Calculated properties

Task: estimate the r2SCAN+rVV10 result for HCl adsorbed at 3.1 nm⁻² on hydroxylated bixbyite Y2O3(111) bearing 3.1 bridge-bonded OH per nm² (lateral cell area of 1.94 nm²) (remark: a rebuilt layer, which a real surface needn't reach; from a provisional projection).
Answer: mean ICOHP of the intact back bonds to Y before the modification (surface O bonded to 1 H of the added atoms) -4.34 eV and mean ICOHP of the intact back bonds to Y after the modification (surface O bonded to 1 H of the added atoms) -2.62 eV

Q: What does one-shot HSE06 on r2SCAN+rVV10 orbitals and geometries give for a free-standing (101) film of 8 cation layers cut from polar orthorhombic (Pca21) Hf0.5Zr0.5O2 (polar axis c, Hf and Zr in alternate planes, with 3 HCl taken up on each face per 37 Å² cell) (remark: not checked against measurements; it may have no barrier to the lower form; sensitive to the arrangement of H; only metastable; the k-mesh can miss a band edge)?
A: The electron affinity (from the bulk band edge, polarization's positive face) is 3.55 eV and the electron affinity (from the bulk band edge, polarization's negative face) is 4.04 eV.

Q: What does optB86b-vdW on r2SCAN geometries give for vacancy-mediated Fe diffusion in Ti3SiC2 (space group P63/mmc) (occupying the Si lattice site, associated with a missing Si atom) (remark: the same calculation in r2SCAN missed its lab check; a lower path may be missing; diffusion in real samples may be far faster)?
A: The activation energy of diffusion with equilibrium vacancies (against bulk Si) is 3.15 eV.

Q: What does r2SCAN-D4/SMD//B3LYP-D4 give for the aqueous cleavage of the Si-H bond of SiH(CH3)2-H (a cluster model of hydrogen-rich SiC or SiCO) by F⁻ (3 extra explicit H2O, [etchant] = 1 M, associative pathway) (remark: this method missed its lab check; in ωB97M-V/SMD it lies below a neighboring minimum, so is no barrier from that side)?
A: The Gibbs energy of the second transition state relative to the separated reactants (Si-H breaks, 25 °C) is 85.2 kJ/mol.

Q: What does ωB97M-V/SMD//B3LYP-D4 give for H3PO4-aided aqueous hydrolysis of Si-O in Si(CF3)(OH)2-OSiH3, a cluster model of a low-κ film or a silane monolayer (3 extra explicit H2O, [etchant] = 1 M, associative pathway) (remark: this method missed its lab check)?
A: The Gibbs energy of the third intermediate relative to the separated reactants (adduct, 25 °C) is 46.3 kJ/mol, the Gibbs energy of the fourth transition state relative to the separated reactants (Si-O breaks, 25 °C) is 48.4 kJ/mol and the Gibbs energy of the product complex relative to the separated reactants (25 °C) is 29.8 kJ/mol.

Task: estimate the r2SCAN+rVV10 result for a shorted capacitor of polar (Pca21) HfO2 (001) between Ti-ended TiN(111) electrodes (8 cation planes thick, rock-salt TiN strained to fit the film, abrupt single-domain model, polarization counted from cubic fluorite, with 1/2 O added and 1/2 H added for each outermost cation at its top interface, polarized away from the top interface, at the interface that the polarization points away from) (remark: not checked against measurements).
Answer: greatest height of the film's O beyond its outermost cations 1.72 Å

Task: estimate the r2SCAN+rVV10 with HSE06 band edges result for a C atom occupying a S lattice site in stibnite Sb2S3 (Wyckoff 4c, CN = 3 (Sb), d_avg = 2.72 Å) (remark: an unsure finite-size correction; such peaks were too low in GaN).
Answer: emission peak if radiative (hole capture at charge +5) 0.45 eV

Task: estimate the r2SCAN+rVV10 result for a Cd atom occupying a Bi lattice site in tellurobismuthite (Bi2Te3).
Answer: Bader charge of the Cd atom (defect charge -1) 0.64 e

Q: What does r2SCAN+rVV10 with HSE06 band edges give for a C atom occupying a Se lattice site in orthorhombic Sb2Se3 (Wyckoff 4c, CN = 3 (Sb), d_avg = 2.87 Å)?
A: The zero phonon line (hole capture at charge +1) is 0.72 eV, the relaxation energy (hole capture at charge +1) is 0.30 eV, the mean phonon energy (hole capture at charge +1) is 48 meV, the classical barrier to nonradiative capture (hole capture at charge +1) is 0.15 eV and the emission width at 300 K (hole capture at charge +1) is 0.33 eV.

Task: estimate the r2SCAN+rVV10 on rev-vdW-DF2 geometries result for an ordered monolayer of the phosphonic acid C4H11O3P (R-PO(OH)2 → RPO3H* + ½ H2, R = butyl) on bare Rh(111) surface (remark: this kind of calculation missed its lab check).
Answer: packing density with the lowest energy per molecule (out of 3.22, 4.02 and 4.6) 3.22 molecules/nm²

Task: estimate the ωB97M-V on a saddle from the learned potential OrbMol-v2 result for the bimolecular oxidative-addition reaction between RhCl(CO)2(g) and Cl2(g) producing RhCl3(CO)2(g) (remark: not checked against measurements; DFT didn't confirm this saddle).
Answer: transition-state electronic energy relative to the separated reactants (singlet path) -14.2 kJ/mol

Task: estimate the r2SCAN-D4//ωB97X-D3(BJ) result for dissociative electron ionisation of an isolated SeH(NiPr2) molecule giving neutral Se(NiPr2), H⁺ and 2 outgoing electrons (remark: not checked against measurements).
Answer: thermochemical threshold energy at 0 K 16.08 eV

Task: estimate the HSE06 on r2SCAN+rVV10 geometries result for polar Pca2₁ ZrO2 with anion-site C at 3.12% and charge-compensating O vacancies at 3.12% of the O sites (unstrained Zr32C2O60 supercell) (remark: not checked against measurements).
Answer: theoretical band gap (counting any defect levels) 3.26 eV

Q: What does PBEsol give for adsorbed In cluster of size n = 6 on Ag(111) (lowest-energy structure found, unreacted with the surface) (remark: the same calculation in r2SCAN+rVV10 missed its lab check; a larger cell may hold a lower, longer shape)?
A: The binding energy per atom against isolated adatoms (positive if bound) is 0.32 eV, the energy to detach one atom as an isolated adatom is 0.49 eV, the binding energy per atom against free atoms (positive if bound) is 2.83 eV, the energy to split into adsorbed clusters of 4 and 2 atoms is 0.78 eV and the energy to split into adsorbed clusters of 3 and 3 atoms is 0.86 eV.

Q: What does optB86b-vdW on r2SCAN geometries give for vacancy-mediated Sb diffusion in ScAl3 (space group Pm-3m) (occupying the Al lattice site, associated with a missing Al atom) (remark: not checked against measurements; activation energies built on it missed their lab check)?
A: The migration barrier (in all three dimensions) is 1.09 eV and the top of the highest hop in which the guest moves (above the lowest guest-vacancy pair) is 0.93 eV.

Task: estimate the r2SCAN result for vacant O site near the boundary between non-crystalline Al2O3 and non-crystalline SiO2 (2.6 Å into the amorphous Al2O3 from interface 1, total charge 0, reaction: the O vacancy + H2 → 2 H on its cations) (remark: one path at one site in one model; only H's modes are counted, with one too many at the saddle; not checked against measurements).
Answer: zero-point correction to the forward barrier (with hydrogen) -0.055 eV, zero-point correction to the forward barrier (with deuterium) -0.039 eV, zero-point correction to the reverse barrier (with hydrogen) -0.023 eV, zero-point correction to the reverse barrier (with deuterium) -0.016 eV, zero-point correction to the reaction energy (with hydrogen) -0.032 eV and zero-point correction to the reaction energy (with deuterium) -0.023 eV

Task: estimate the r2SCAN on r2SCAN+rVV10 geometries result for an F atom (bonded to N; one of 2 alike) of intact adsorbed NF3 on clean monoclinic HfO2(001) surface (θ = 0.95 nm⁻²) (remark: the surface is metastable, as it has a lower form; at best metastable, as a reacted form is lower).
Answer: Bader charge of F (ground state) -0.27 e

Task: estimate the rev-vdW-DF2 result for a single Sb atom adsorbed on the pristine β-Mo2N(001) surface (remark: the same calculation in r2SCAN+rVV10 missed its lab check on barriers).
Answer: hopping diffusion barrier in the easiest direction 1.689 eV

Q: What does r2SCAN give for an O atom (bonded to 3 Ga; 2.83 Å from the defect) at an O vacancy (charge +2; the missing O was bonded to 1 In, 1 Ga and 1 Zn; nearest metals Ga at 2.0 Å, Zn at 2.3 Å, In at 2.8 Å, Ga at 3.1 Å and Zn at 3.1 Å) in amorphous In-Ga-Zn oxide (In:Ga:Zn = 1:4:1) (remark: not checked against measurements; a learned potential made the glass; includes a lasting rearrangement of the glass; without the cell's charged background, about 0.2 eV higher per unit of positive charge; with the core hole its sign may differ)?
A: The initial-state O 1s binding-energy shift (relative to its element's mean in the defect-free film) is -0.38 eV and the initial-state O 1s binding-energy shift (relative to the same atom without the defect) is -0.25 eV.

Q: What does r2SCAN give for the bound Cl–vacancy pair, with the vacancy on the B site, in TiB2 (space group P6/mmm) (Cl adjacent to 3 B and 6 Ti) (remark: rough, from a coarse k-mesh)?
A: The relaxation volume is 9.2 Å³.

Q: What does r2SCAN+rVV10 give for the reaction Al-O + NH3 → Al-NH2 + H-O of one molecule with one Al-O bond in glassy Al3O3N (at one 1.86 Å bond picked as typical, with the attacked Al bonded to 5 O and 1 N, and the leaving O to 3 Al at angles of 129° and 140° to the bond, in the product) (remark: a learned potential made the glass; other bonds change too)?
A: The distance from the attacked Al to the leaving O is 2.66 Å, the distance from the attacked Al to the molecule's N is 1.88 Å, the distance from the molecule's N to the transferred H is 2.44 Å and the distance from the leaving O to the transferred H is 1.06 Å.

Task: estimate the r2SCAN ΔSCF result for an O atom (of a hydroxyl; neighbours Zn at 1.99 Å (which has 4 O), Zn at 1.99 Å (4 O), Zn at 2.03 Å (4 O); H at 0.966 Å; 0.97 Å from the defect) at an O vacancy holding two H (charge +2; as one H on metal and a hydroxyl; the missing O was bonded to 2 Ga and 1 Zn; nearest metals Ga at 1.7 Å, Zn at 2.0 Å, Ga at 2.9 Å, Zn at 3.0 Å and Ga at 3.3 Å) in a-GaZnO (Ga:Zn = 1:5) (remark: a learned potential made the glass; without the cell's charged background, about 0.2 eV higher per unit of positive charge).
Answer: core-level O 1s binding-energy shift (relative to its element's mean in the defect-free film) 2.07 eV

Task: estimate the HSE06 result for near-interfacial V_O defect with one N atom added, a-ZrO2 on a-SiO2 (0.3 Å into the a-ZrO2 from interface 1) (remark: one site in one model; the defect moves or rebonds away from this site).
Answer: net spin moment (charge state +2) 1 μB, length of the N atom's shortest bond, to O (charge state +2) 1.364 Å, intrinsic atomic orbital (IAO) charge of the N atom (charge state +2) -0.32 e and largest Hirshfeld spin of one atom, on N (charge state +2) 0.64 μB

Task: estimate the LAK on r2SCAN geometries result for Si3Ge (P-4m2) with a substitutional Te concentration of 3.8×10²⁰/cm³ (3.12% of Ge lattice sites) (chemically ordered alloy, periodic neutral impurities, r2SCAN lattice of the undoped host, spin-orbit coupling neglected) (remark: the same calculation in HSE06 missed its lab check; the sampled k-points may miss some valleys).
Answer: optical effective mass (undoped host with as many electrons in jellium) 0.455 m_e and unscreened plasma energy (undoped host with as many electrons in jellium) 1.51 eV